- monoclinic ZrO2(-111) bearing 2.3 terminal OH, 2.3 bridging OH and 2.3 H2O per nm² (hydroxylated), reaction O-H* + AlCl3 → O-AlCl2* + HCl (first ligand exchange), cell area 1.33 nm²: r2SCAN+rVV10 (remark: other bonds change too) TS bond length of the new H-Cl bond 1.48 Å, TS bond length of the new Al-O bond 1.91 Å, TS bond length of the scissile O-H bond 1.31 Å, TS bond length of the scissile Al-Cl bond 3.41 Å, lower bound on the imaginary frequency of the transition state 249 cm⁻¹
- a-SiO2 with 4.1 OH/nm², reaction O-H* + O-PCl2* → (O)2PCl* + HCl (later ligand exchange; following O-H* + PCl3 → O-PCl2* + HCl; the grafted P is bonded to one O of the surface), 1.45 nm² supercell: r2SCAN+rVV10 (remark: one patch of a glass that a learned potential made) d(H–Cl) at the TS (bond formed) 2.27 Å, d(P–O) at the TS (bond formed) 2.21 Å, d(H–O) at the TS (bond formed) 1.63 Å, transition-state interatomic distance of the O–H bond broken in the reaction, smaller of two values 0.98 Å, TS bond length of the longer of the two O–H bonds that are cleaved 1.00 Å, d(P–Cl) at the TS (bond cleaved) 2.50 Å